First-principles data

Formula & Space group & Case & Functional & Remark & Result \\
\hline
rutile TiO2 with 1 Sc_Ti and 1 Li_i per 16-f.u. cell & - & lowest-energy configuration found, relaxed to zero stress, space group P1, ideal rutile axes with a ≤ b, single domain at 0 K and constant strain & LDA & the same calculation in r2SCAN+rVV10 missed its lab check; the rutile cell can't hold a distortion that may lower it; undoped rutile TiO2 comes out much too soft & mean zero-frequency dielectric permittivity ε(0) 146; a-axis static dielectric constant 115; static dielectric constant along b 132; c-axis static dielectric constant 192 \\
bare Si0.5Ge0.5(100) in the p(2×2) buckled-dimer reconstruction & - & surface Ge atom (bonded to 2 Ge and Si, and to W of the adsorbate; 0.5 Å below the adsorbate-free surface's top heavy atom) beside reacted WF6 (split into F5W (on Ge and Si) and F (on Si)), surface coverage 0.82 nm⁻² & r2SCAN on r2SCAN+rVV10 geometries & one random arrangement of the alloy; other products may be lower; less sure, as electrons probably drifted into a level that the hole pulls down & QTAIM charge of Ge in the presence of the core hole, including the hole's charge -0.49 e \\
bulk Co crystal & P63/mmc & etch reaction Co(s) + Hhfac(g) → Co(hfac)(g) + 0.5 H2(g) & rev-vdW-DF2//r2SCAN+rVV10 & only r2SCAN+rVV10 has a lab check's verdict & overall reaction energy per atom removed 2.86 eV \\
1L WSe2 covered by amorphous HfO2 & - & Hf atom (bonded to 4 O at 1.94 to 2.16 Å, 1 H at 2.17 Å and 1 Se at 3.26 Å; bonded to the added H; 1.5 Å into the amorphous HfO2 from the interface) at an O vacancy with added H (charge +1; 1.9 Å into the amorphous HfO2 from the interface) in a stack & r2SCAN ΔSCF on HSE06+D3(BJ) geometries & atoms' shifts narrowly missed their lab check; one small model of the interface; the frozen core made Hf's shifts 21% too large in test molecules & Hf 4f core-level shift relative to the same atom in the defect-free structure 0.31 eV \\
elementary step SiH2Cl2* → SiH2Cl* + Cl* on TaSi2(10-12) (Si termination) with N(CH3)2 pre-adsorbed at 3.9 per nm² & - & A = 1.53 nm² & r2SCAN+rVV10//rev-vdW-DF2 & the same calculation in rev-vdW-DF2 missed its lab check on clean surfaces' barriers; the layer rearranges into a higher form than its reference, and a lower one may exist; it binds differently on the clean surface; further bonds break past the saddle & difference in gas-referenced transition-state energy between the covered and clean surfaces (covered − clean) 1.25 eV \\
an Al vacancy near the interface of pseudomorphic Al0.25Ga0.75N on GaN(0001) & - & 6.1 Å into the Al0.25Ga0.75N from interface 2, the N face, (000-1), of GaN against Al0.25Ga0.75N, at a site bonded to 4 N & TASK & one site in one model; a metastable level in HSE06; the defect moves or rebonds away from this site; the same calculation in HSE06 missed its lab check & Et − Ev (+3/+2), GaN 0.64 eV \\
α-cristobalite SiO2(101) with 4.9 single silanols per nm² & - & surface O atom (bonded to Si, and to W of the adsorbate; 0.1 Å above the adsorbate-free surface's top heavy atom) beside the adsorbed product of the step O-WF5* + AlMe3 → O-WMeF4* + AlMe2F (earlier: WF6 binds at O-H and loses F as HF), coverage 0.61 per nm² & r2SCAN+rVV10 & the product may have lower forms & O–Si bond length 1.65 Å; O–W bond length to the adsorbate 1.83 Å \\
atomic H adsorbed on Mo(110) precovered with 1.7 PhMe per nm² & - & A = 1.75 nm² & RPBE//rev-vdW-DF2 & the same calculation in rev-vdW-DF2 missed its lab check on clean surfaces; the search may have missed a lower arrangement of the layer; the clean surface's cell may differ in width & weakening of adsorption relative to the clean surface (positive if weaker) -0.07 eV \\
reaction Rh(CH2CHCHCH2)(Cp)* → Rh(CH2CHCCH2)(Cp)* + H* on Rh(111) precovered with 7.6 CO per nm² & - & A = 1.57 nm² & harmonic transition-state theory on r2SCAN+rVV10//rev-vdW-DF2 & the same calculation in rev-vdW-DF2 missed its lab check on clean surfaces' barriers; the slab's lower magnetic state isn't used; may be too fast, as any rise to the separated fragments isn't counted & common logarithm of the reaction probability per surface collision from the gas phase at 300 °C, layer blocking not included 0.0 \\
Si2CN4 & Aea2, #41 & Co in an interstitial position & HSE & a lower state may be missing; this method missed its lab check & most positive stable charge state 2 e \\
the aqueous cleavage of the Si-O bond of SiH2(GeH3)-OH (a cluster model of SiGe) by water & - & 3 further explicit waters, in pure water, an alternative to the lowest path found, direct path with no adduct & LC-ωPBE-D3(BJ)/SMD//B3LYP-D4 & this method missed its lab check & largest free energy barrier at 25 °C measured from the reactants or any preceding minimum 92.3 kJ mol⁻¹ \\
reaction Ru(tmm)(CO)3* → Ru(CO)3* + tmm* on Al/Ru-terminated RuAl(110) & - & tmm: trimethylenemethane & rev-vdW-DF2 & this method missed its lab check; DFT didn't follow the whole path & Ea,app (from the gas-phase reactant) -2.87 eV \\
amorphous In-Zn oxide (In:Zn = 1:3) & - & In atom (bonded to 5 O at 2.06 to 2.19 Å), defect-free, quenched sample 7 & LAK on r2SCAN geometries & such values missed their lab check, which had only other elements; a learned potential made the glass & nuclear quadrupole interaction constant C_Q(¹¹⁵In) 177 MHz \\
Mn-decorated (20-21)[1-210] symmetric tilt grain boundary in hcp Ru & - & Ru-site substitution, solute areal density 4.18 nm⁻² & LDA + Landauer transport & the same calculation in r2SCAN missed its lab check on pure metals' clean boundaries; what a magnetic solute adds depends strongly on the functional; may not be converged & specific resistance of the spin-up channel 1.16 fΩ m²; RA of the spin-down channel alone 1.16 fΩ m² \\
epi-Si0.5Ge0.5 on (001) Si with no strain relaxation & - & Si atom (bonded to 2 Si at 2.37 to 2.50 Å and 1 Ge at 2.41 Å; 1.9 Å from the defect's centre; 3.5 Å into the Si0.5Ge0.5 from the interface) at a Si vacancy (charge -1; spin moment 1 μB; 4.9 Å into the Si0.5Ge0.5 from the interface) in a stack & PBEsol ΔSCF on HSE06 geometries & atoms' shifts narrowly missed their lab check; one small model of the interface; the mean of any spin-split line; includes a move of the unpaired electrons, which photoemission may not show; the frozen core made Si's shifts 12% too large in test molecules & EB(Si 2p) − ⟨EB⟩(Si 2p inside defect-free Si0.5Ge0.5) -0.14 eV \\
interstitial O near the a-HfO2/a-InGa3Zn2O8 interface & - & 0.1 Å deep in amorphous HfO2 measured from interface 2, +2 state with 1 Hf and 2 O neighbours, -2 state with 2 Hf and 1 In neighbours & HSE & one site in one model & net spin magnetic moment in charge state 0 0.00 μ_B; d(O–O), shortest bond of the O atom, q = 0 1.458 Å; IAO partial charge on O (charge state 0) -0.45 e \\
amorphous Si2N2O with surface densities of 1.7 NH2, 3.4 OH and 3.4 NH per nm² & - & Hf atom (bonded to 4 F, and to 2 N of the surface) of intact adsorbed HfF4, surface coverage 0.85 nm⁻² & HSE06 ΔSCF on r2SCAN+rVV10 geometries & not checked against measurements; one small patch, and a learned potential made the glass; the surface is metastable, as it has a lower form; less sure for a transition metal in a compound & XPS chemical shift of Hf 4f7/2 vs. Hf bonded to 4 F in HfF4(g) -2.98 eV \\
protolytic elimination of HCl from ZrCl4 + CH3CH2OH to form Zr(CH3CH2O)Cl3 in the gas phase & - & - & transition-state theory with Eckart tunneling on ωB97M-V//ωB97X-D3(BJ) & this method missed its lab check on rates & log10 of the high-pressure-limit rate constant (cm³ molecule⁻¹ s⁻¹) at 100 °C -13.8; log10 of the high-pressure-limit rate constant (cm³ molecule⁻¹ s⁻¹) at 200 °C -13.9; log10 of the high-pressure-limit rate constant (cm³ molecule⁻¹ s⁻¹) at 300 °C -13.9; log10 of the high-pressure-limit rate constant (cm³ molecule⁻¹ s⁻¹) at 400 °C -13.9 \\
wurtzite GaN & - & complex formed by Ga-site Ca and H in an interstitial position, charge +1, spin 1/2, about C1 symmetry, nucleus: N with 4 Ga at 1.92 to 1.96 Å, 2.92 Å from the atom with the most spin & r2SCAN on HSE06 geometries & - & ¹⁴N nuclear quadrupole coupling constant 0.36 MHz; Voronoi spin population of the atom 0.072 electrons \\
a parallel bilayer of MgCl2 on HfS2 in AbC BcA stacking & - & sites lettered from the bottom, anions in capitals, strained to a common lattice & rev-vdW-DF2 & not checked against measurements & relative energy with respect to AbC AbC stacking 8.96 meV per unit cell; van der Waals gap (distance between facing atomic planes) 3.126 Å; electrostatic potential offset between vacuum plateaus (top minus bottom) 63.1 mV; interlayer C-mode frequency (rigid-layer approximation) 14.9 cm⁻¹; interlayer breathing frequency ωLB in the rigid-layer model 37.8 cm⁻¹ \\
bare (0001)-oriented β-Si3N4 surface & - & surface N atom (bonded to 2 Si, and to Al of the adsorbate; 0.4 Å below the adsorbate-free surface's top heavy atom; one of 3 alike) beside reacted AlMe2(OiPr) (split into Al (on N), 2 × CH3 (on Si) and C3H7O (on Si)), surface coverage 0.67 nm⁻² & HSE06 ΔSCF on r2SCAN+rVV10 geometries & its lab check passed, but had no case like this; the surface is metastable, as it has a lower form; other products may be lower & binding energy Eb of the nitrogen 1s level with respect to the vacuum level of the surface without adsorbates (calibrated to one measured line) 402.45 eV; N 1s binding energy shift relative to the substrate peak -0.21 eV \\
ordered Mg0.25Zn0.75Se & P-43m, #215 & Se-site S, alloy with ordered site occupancies & HSE & - & stable dopant charge state q (the only one) 0.00 e \\
an N vacancy with added O near the interface of SiO2 on the polar faces of GaN & - & 5.9 Å into the GaN from interface 2, the N face, (000-1), of GaN against SiO2 & HSE & one site in one model; an unsure charge correction; not checked against measurements & energy cost of removing the bound O as a free atom with the Fermi energy at the valence band edge Ev of GaN 6.75 eV \\
amorphous In-Ga-Zn oxide (In:Ga:Zn = 1:3:6) & - & Zn atom (bonded to 5 O; 3.78 Å from the defect) at an O vacancy (charge +2; the missing O was bonded to 2 Ga and 1 Zn; nearest metals Ga at 1.8 Å, Zn at 1.9 Å, Ga at 2.7 Å, In at 3.1 Å and Zn at 3.1 Å) & r²SCAN & such values missed their lab check; a learned potential made the glass & C_Q(⁶⁷Zn) 5.8 MHz; EFG asymmetry parameter η 0.09 \\
GaAs & F-43m & interstitial Be at the As core of the 90° Shockley partial, Burgers vector 1/6⟨112⟩, line along ⟨110⟩, glide plane (111), core structure: glide set, with the double-period reconstruction, one defect per 16.0 Å of line & HSE06 on r2SCAN geometries & the same calculation in r2SCAN missed its lab check in Si & binding energy to the dislocation in charge state 0 (positive = attractive) 1.65 eV \\
amorphous Ga-Zn oxide (Ga:Zn = 1:2) & - & Zn atom (with a share of the trapped electrons; neighbours O at 1.93, 1.95 and 2.47 Å; nearest metal Zn at 2.51 Å; 1.41 Å from the defect) at an O vacancy (charge 0; the missing O was bonded to 1 Ga and 3 Zn; nearest metals Zn at 1.4 Å, Zn at 1.8 Å, Zn at 1.8 Å, Ga at 3.2 Å and Zn at 3.2 Å) & r²SCAN & a learned potential made the glass; includes a lasting rearrangement of the glass & increase in s-electron count within the atomic sphere relative to the same atom without the defect 0.09 \\
gas-phase reaction MoCl5 + cyclo[OSiH2OSiH2OSiH2OSiH2] → Mo(OSiH2OSiH2OSiH2OSiH2Cl)Cl4 & - & second reactant: a molecular model of a siloxane ring of four Si; surface modeled: silica & PBE0-D3(BJ)//ωB97X-D3(BJ) & not checked against measurements; the new group bends back onto the metal, which a surface may not allow & ΔrH(298 K) -46.1 kJ mol⁻¹ \\
bare AlN(10-10) & - & Cl atom (in Cl3Ti; bonded to Ti, and to Al of the surface; Cl-Ti 2.55 Å, Cl-surface Al 2.26 Å) of the adsorbed product of the step TiCl4 → TiCl3* + Cl*, coverage 1.08 per nm² & PBEsol ΔSCF on r2SCAN+rVV10 geometries & not checked against measurements; the product may have lower forms & Cl 2p3/2 BE shift (reference: Cl attached to Ti in TiCl4 vapor) -1.87 eV \\
Y-doped wurtzite AlN with Y on 33.3% of cation sites & - & uniform switching path through layered-hexagonal, (0001) film, ε_biax = -3%, one quasirandom Al32Y16N48 cell & r²SCAN & the same calculation in r2SCAN+rVV10 missed its lab check; real films switch at far lower fields & intrinsic coercive field from the maximum slope of the switching path, forward 46.6 MV/cm; theoretical intrinsic coercivity from the steepest slope of the polarization-reversal path, backward 48.8 MV/cm \\
Au at the coincidence interface of Mo(110) with bcc Ta(110) & - & substituting on the most open Mo site, one solute atom per 0.63 nm², matched at 9:8 surface cells, rotated by 19.5°, Ta strained by 1.1% and 1.1% & r²SCAN & not checked against measurements; an idealized interface, with no sites tried inside the Ta; an atom of the conductor has entered the other material & energy change on moving the solute from a substitutional site in bulk Mo to the segregation site -1.01 eV \\
O_i defect in amorphous In-Ga-Zn oxide, cation ratio In:Ga:Zn = 5:1:6 & - & average over sites & DD-PBE0 & a learned potential made the glass; not checked against measurements; it may sooner change its charge at some sites; a lower hop is often missed & lowest single-hop barrier (charge -2, the spare oxide ion moves on) 0.77 eV \\
ScCp3 adsorbed on Al/Sc-terminated Al3Sc(111) precovered with 2.5 CH3CH(CH2)CH3 per nm² & - & A = 2.03 nm² & rev-vdW-DF2 & - & net QTAIM charge on the adsorbate -0.25 e; change in work function due to adsorption -0.59 eV; highest-frequency harmonic mode of the adsorbate 3160 cm⁻¹ \\